Simulation summary

r²SCAN ΔSCF on r²SCAN+rVV10 geometries predicts that a surface O atom (bonded to 4 Zn; 0.1 Å below the adsorbate-free surface's top heavy atom) beside the adsorbed product of the step WF6 → WF5* + F* on bare w-ZnO(10-10) (coverage 0.75 per nm²) (remark: its lab check passed, but had no case like this; the product may have lower forms) has an O 1s binding energy (referenced to the vacuum level of the adsorbate-free surface, calibrated to one measured line) of 535.12 eV, an O 1s BE shift from the substrate signal of -0.35 eV, an O 1s initial-state shift vs. the substrate line of -0.49 eV and a final-state contribution to the O 1s core-level shift relative to the substrate peak of 0.14 eV.
r²SCAN ΔSCF on r²SCAN+rVV10 geometries gives a C atom (in C5H7O2, which has no bond to the surface; bonded to H and 2 C) of reacted acetylacetone (enol) (split into C5H7O2 (with no bond to the surface) and H (on N)) on AlN(10-10), with one NH2 on each top Al and one H on each top N (coverage 1.08 per nm²) (remark: its lab check passed, but had no case like this; other products may be lower) a C 1s binding energy (referenced to the vacuum level of the adsorbate-free surface, calibrated to one measured line) of 288.03 eV.
LDA on r²SCAN+rVV10 geometries gives a free-standing (101) film of 8 cation layers cut from polar orthorhombic (Pca21) ZrO2 (polar axis c, with 3 × (O replaced by 2 F) on each face per 37 Å² cell) (remark: not checked against measurements; it may have no barrier to the lower form; only metastable) an electron potential energy in vacuum outside the positive polar surface minus that outside the negative one of -1.18 eV.
r²SCAN+rVV10//rev-vdW-DF2 predicts that Al(CH3)2* on Al-terminated Al3Ti(110) precovered with 17.1 Al*/nm² (1.4 nm² cell) (remark: the same calculation in rev-vdW-DF2 missed its lab check on clean surfaces) has a formation energy relative to Al(s), CH4(g) and H2(g) of 0.77 eV.
PBEsol on r²SCAN geometries gives the recoil ejection of HfS from the surface of (001) face of monoclinic HfO2, reconstructed while bare and then modified by O-to-S exchange at 8.5 per nm² (kick along the outward normal to the group HfS as a whole with ligands that it shared with its neighbours, which has 2 Hf-O, 3 Hf-S and 1 S-Hf bonds to the surface and whose Hf lies 1.38 Å below the highest atom, 1.06 nm² cell at 0 K) (remark: not checked against measurements) an energy required to fully detach neutral HfS without re-optimisation of either fragment of 14.44 eV.
ωB97X-D3(BJ) predicts that the reactant complex of the gas-phase abstraction Ti(N(CH3)2)3Cp + OH → Ti(CH3NCH2)(N(CH3)2)2Cp + H2O (doublet) has a C–H distance (bond broken in the reaction) of 1.10 Å, a C-H Mayer bond order (bond broken by the reaction) of 0.94, a d(O–H) for the bond formed by the reaction of 2.17 Å and an O-H Mayer bond order (bond formed by the reaction) of 0.00.
harmonic transition-state theory on r²SCAN+rVV10//rev-vdW-DF2 gives the dissociation of SiH2N(C(CH3)(NCH3))(CH3)* into SiHN(C(CH3)(NCH3))(CH3)* and H* on Co/Si-terminated CoSi2(110) (remark: the same calculation in rev-vdW-DF2 missed its lab check on barriers) a log10(k_1/s⁻¹), forward step, T = 200 °C of 12.6, a log10(k_1/s⁻¹), forward step, T = 300 °C of 12.7, a log10(k_1/s⁻¹), forward step, T = 400 °C of 12.8 and a log10(k_rev/s⁻¹) at 300 °C, per site at unit coverages of 12.9.
DFT (LDA) predicts that polar orthorhombic (Pca21) Hf0.5Zr0.5O2 with Ge on 3.12% of the cation sites and Ce on 3.12% of the cation sites (stress-free, one quasi-random Hf15Zr15GeCeO64 cell, single domain, axis 1 the long one and 3 along the polarization as counted from fluorite) (remark: not checked against measurements) has a C11 of 388 GPa, a C22 of 396 GPa, a C33 of 384 GPa, a C23 of 138 GPa, a C13 of 127 GPa and a C12 of 159 GPa.
DFT-PBEsol gives an In monomer at a close-packed step on Cu(100) (remark: the same calculation in r2SCAN+rVV10 missed its lab check on metal adatoms) an adatom adsorption energy at the lower step edge, referenced to the isolated atom (negative if bound) of -3.467 eV.
DFT-r2SCAN gives an O atom (bonded to 1 In and 3 Zn; 3.63 Å from the defect) at an O vacancy holding one H (charge -1; as H on metal; the missing O was bonded to 2 In and 1 Zn; nearest metals Zn at 1.9 Å, In at 2.1 Å, In at 2.2 Å, Zn at 2.6 Å and Zn at 2.9 Å) in a-In-Zn-O (cation ratio In:Zn = 1:3) (remark: such values missed their lab check; a learned potential made the glass; it may ionize in a larger cell; metals trap two of the electrons, and in HSE06 such forms are almost never as stable as charge +1) a ¹⁷O quadrupole coupling constant (C_Q) of 4.45 MHz and an EFG asymmetry parameter η of 0.52.
B3LYP-D4/C-PCM gives the first transition state in the aqueous oxidation of the Si-Ge bond of Si(GeH3)(OH)2-GeH3 (a cluster model of SiGe) by HO2⁻ (no further explicit waters, etchant at 1 mol/L, multistep oxidation; at this point: Si-O forms and H transfer) a Si(central)–Ge(leaving) bond length of 2.391 Å, an unsigned wavenumber of the imaginary mode of 129 1/cm, a Si-O distance (forming bond) of 2.469 Å and an angle θ between the incipient bond and the bond to the leaving group (LG) of 76 deg.
r²SCAN+rVV10//rev-vdW-DF2 gives SiH3SiHSiH3 on Si-terminated NbSi2(10-12) with 16.3 F atoms per nm² preadsorbed (1.53 nm² cell) (remark: the same calculation in rev-vdW-DF2 missed its lab check on clean surfaces; the surface itself rearranges; the layer rearranges into a lower form than its reference; an adsorbed state may be short-lived; the layer has a lower arrangement that the search missed; may include a further rebuilding of the surface) a ΔE_ads relative to the clean surface (positive = weaker adsorption) of 1.46 eV.
RPBE on r²SCAN geometries gives K interstitial in a-Zr41Si11N48 (relaxed from the largest voids, mean over sites) (remark: not checked against measurements; a learned potential made the glass) a solution energy relative to bulk K of 1.24 eV.
RPBE predicts that Cu6Sn5 (C2/c, No. 15) (η′-phase structure, axes b < c < a, β = 98°, in shear on (110) along [1-10], other stresses relaxed) has a shear stress based on instantaneous area at a shear strain γ of 19.2% of 4.07 GPa and a shear stress based on instantaneous area at a shear strain γ of 21% of 3.80 GPa.
r²SCAN+rVV10 gives the reaction AlCl3(g) → AlCl2* + Cl* (dissociative adsorption; AlCl2 goes to the Ge rest atom and Cl to the Ge adatom) at an adatom and the nearest rest atom (bare Ge and bare Ge) on clean Ge(111)-(2×2) adatom reconstruction (1.66 nm² cell) (remark: not checked against measurements) an E_ads before reaction (negative = bound) of -1.63 eV and an E(product) − E(separated reactants) of -0.76 eV.
transition-state theory on HSE06-D3(BJ)//r²SCAN+rVV10 predicts that the reaction O-Mn(C5H5)* + N2H4 → O-Mn(NHNH2)* + CpH (co-reactant's ligand exchange; following O-H* + MnCp2 → O-Mn(C5H5)* + CpH; the grafted Mn is bonded to one O and one OH of the surface) on hydroxylated (101) surface of α-cristobalite SiO2, 4.9 OH nm⁻², all single silanols (1.63 nm² cell) (remark: r2SCAN+rVV10 missed its lab check on barriers; the products lie above the transition state; the reference surface isn't in its lowest form) has a log10 k_ads→TS (k in s⁻¹) at 400 °C of 5.1.
r²SCAN molecular dynamics predicts that one impact of a neutral 25 eV He atom on Cl/Si(100)-(2×1) (two Cl per dimer, one on each atom) (incident along the normal, aimed at a point 0.1 Å from the highest Si atom, on a line that passes 0.75 Å from Cl 1.9 Å above the top and 0.10 Å from Si at the top, slab at 0 K) (remark: one trajectory, not a mean) has a final KE of the retained atoms (t = 541 fs) of 3.11 eV, a ΔE_pot(t_end = 541 fs) of 7.65 eV and an energy dissipated by the damping representing the surrounding solid by the end of the 541 fs run of 4.33 eV.
DFT-r2SCAN predicts that monoclinic (P21/c) HfO2 with Al on 9.38% of the cation sites and V on 9.38% of the cation sites (stress-free, one quasi-random Hf26Al3V3O64 cell) has an average low-frequency dielectric constant at constant strain of 20.1, a smallest principal static relative permittivity, strain-clamped of 15.8, an intermediate principal static dielectric constant at constant strain of 21.3 and a largest eigenvalue of the static dielectric tensor at fixed strain of 23.4.
LAK on r²SCAN geometries gives an H atom (neighbours Zn at 1.76 Å (which has 3 O), Zn at 1.80 Å (3 O), Ga at 2.15 Å (5 O); nearest O at 2.70 and 2.73 Å) at an O vacancy holding two H (charge +2; as one H on metal and a hydroxyl; the missing O was bonded to 1 Ga and 3 Zn; nearest metals Zn at 1.8 Å, Zn at 1.9 Å, Ga at 2.2 Å, Zn at 2.9 Å and Ga at 3.3 Å) in amorphous In-Ga-Zn oxide (In:Ga:Zn = 1:3:2) (remark: such values missed their lab check, which had only other elements; a learned potential made the glass) a ²H quadrupole coupling C_Q (eQV_zz/h) of -0.038 MHz and an EFG asymmetry parameter η of 0.23.
HSE06 on r²SCAN geometries predicts that a Zn atom (bonded to 5 O; 3.47 Å from the defect) at an O vacancy holding one H (charge +1; as H on metal; the missing O was bonded to 2 Ga and 1 Zn; nearest metals Zn at 1.9 Å, Ga at 2.0 Å, Ga at 3.1 Å, Zn at 3.3 Å and Zn at 3.5 Å) in a-Ga-Zn-O (cation ratio Ga:Zn = 1:1) (remark: such values missed their lab check; a learned potential made the glass) has a ⁶⁷Zn quadrupole coupling C_Q (eQV_zz/h) of 13.4 MHz.
optB88-vdW//rev-vdW-DF2 gives adsorbed Ir(CH2CHCH2)3 on Ir(211) with preadsorbed CO at 7.7 per nm² (1.82 nm² cell) (remark: the same calculation in rev-vdW-DF2 missed its lab check on clean surfaces) an adsorption energy ΔE_ads (exothermic negative) of -2.59 eV and a ΔE_ads relative to the clean surface (positive = weaker adsorption) of 2.73 eV.
HSE06 on r²SCAN geometries gives an O atom (bonded to 2 In and 2 Zn at 1.98 to 2.23 Å) in a-In-Zn-O (cation ratio In:Zn = 1:1) (defect-free, quenched sample 5) (remark: such values missed their lab check; a learned potential made the glass) a ¹⁷O quadrupole coupling constant (C_Q) of -2.31 MHz.
rev-vdW-DF2 gives gaseous Fe(C5H3BrI)(C5H5) (C5H3BrI has SMILES Brc1c[cH-]cc1I) (from the crystal with space group P212121, 4 formula units per primitive cell) a net dipole moment of 2.63 D, a lowest harmonic wavenumber of 30 1/cm and an average Fe–C bond length of 2.029 Å.
r²SCAN+rVV10 gives Al(111) with adsorbed F2 and no other surface species or termination layer (coverage 0.91 per nm², reacted: split into 2 × F (on Al), 1 F-F bond opened) (remark: this method missed its lab check) a ΔE_ads, reactive, from the gas phase (exothermic < 0) of -8.49 eV.